DFT results

Q: What does r2SCAN meta-GGA give for FeTiMo₁₅S₃₁ in P1?
A: The ρ is 4.75 g cm⁻³, the energy above the convex hull of competing phases is 61 meV/atom, the atomization energy per atom is 4.79 eV atom⁻¹ and the electronic DOS g(E_F) is 0.09 per eV per atom.

Q: What does r2SCAN meta-GGA give for NaLa₂Pd₃ in Cmcm?
A: The ρ is 6.93 g cm⁻³, the energy above the convex hull of competing phases is 110 meV/atom, the atomization energy per atom is 4.16 eV atom⁻¹ and the electronic DOS g(E_F) is 0.43 per eV per atom.

Task: estimate the r2SCAN meta-GGA result for MgHfBi2 in P-3m1.
Answer: ρ 9.47 g cm⁻³, energy above the convex hull of competing phases 2 meV/atom, atomization energy per atom 3.42 eV atom⁻¹ and electronic DOS g(E_F) 0.34 per eV per atom

Task: estimate the r2SCAN meta-GGA result for Ag15Ta14O42 in P-1.
Answer: ρ 9.26 g cm⁻³, energy above the convex hull of competing phases 64 meV/atom, atomization energy per atom 5.99 eV atom⁻¹ and electronic DOS g(E_F) 0.14 per eV per atom

Q: What does r²SCAN+D4 give for Ga₉Sb₇Se₉ in R3?
A: The ρ is 4.91 g cm⁻³ and the energy above the convex hull of competing phases is 41 meV/atom.

Task: estimate the r²SCAN+U result for NiCoSiO₄ in Imma.
Answer: ρ 5.23 g cm⁻³ and energy above the convex hull of competing phases 14 meV/atom

Q: What does r²SCAN+rVV10 give for Ca₅Te₃ in P4/nmm?
A: The ρ is 3.42 g cm⁻³, the energy above the convex hull of competing phases is 46 meV/atom, the atomization energy per atom is 3.72 eV atom⁻¹ and the electronic DOS g(E_F) is 0.15 per eV per atom.

Q: What does r2SCAN meta-GGA give for Ta₃OsSi₃ in Cmcm?
A: The ρ is 12.90 g cm⁻³, the energy above the convex hull of competing phases is 127 meV/atom, the atomization energy per atom is 7.06 eV atom⁻¹ and the electronic DOS g(E_F) is 0.48 per eV per atom.